Simulation summary

Formula; Space group; System; Functional; Remark; WF [eV]
ScMnSi; P4/nmm, tetragonal; (100) slab, film 5.6 angstroms in thickness; r²SCAN; -; 3.82
Ni₅GeAs₂; -; (001) slab, thickness: approx. 11 Å, indexing: ordered cell, substitution: Bi for outermost As; HSE06; -; 4.27
SrPtCuAl₅; Imm2, orthorhombic; (010) slab, film 18.2 angstroms in thickness; rev-vdW-DF2; -; 4.02
ScGeSe3; Cmc21; sheet, 2 layers; LDA; -; 5.80
Ni3InBi; P-6m2; (11-20) surface, 6.4 Å film; GGA-PBEsol; -; 4.45
ZrNbNiP; P2₁/m, monoclinic; (010) slab, film 3.6 angstroms in thickness; LDA; -; 3.73
Pd5Au; C2/m; (010) surface, 4.1 Å film; GGA-PBEsol; -; 4.71
VTe₄; -; Mn dopant on a vanadium site (Mn_V) in a sheet, 1 of 4 replaced; HISS; doubtful: this k-mesh is coarse for a metal; 5.49
IrCo₂Ni; P-6m2, hexagonal; (11-20) slab, film 7.8 angstroms in thickness; r2SCAN+rVV10; -; 4.57
TaMo₃CN; Imm2, orthorhombic; (100) slab, film 6.4 angstroms in thickness; r²SCAN; -; 4.12
Zr2VCN2; Imm2; (010) surface, 6.7 Å film; r²SCAN; -; 2.89
MgMnGe; -; (100) film, about 8 Å thick, with In for the outermost Mg; LDA; -; 4.71
Sr₂Rh; Fm-3m, cubic; (311) slab, film 10.9 angstroms in thickness; optB88-vdW; doubtful: the cells may differ in a second way, such as a distortion that only some of them made, so their differences needn't come from the stated change; 1.19
CoCu₃Al₆; P3m1, trigonal; (11-20) slab, film 6.1 angstroms in thickness; GGA-PBEsol; -; 4.64
BaHfAu₂Ga₂; P-6m2, hexagonal; (11-20) slab, film 6.7 angstroms in thickness; WC; -; 2.97
ZrVSe₄; P2₁, monoclinic; (100) slab, film 11.1 angstroms in thickness; HSEsol; doubtful: the cells may differ in a second way, such as a distortion that only some of them made, so their differences needn't come from the stated change; 5.85